[r2SCAN] ZrIr2Zn (space group P4/mmm): DOS near E_F (about ±0.2 eV) = 0.216 states/eV per atom, average v_F = 5.996 10⁵ m/s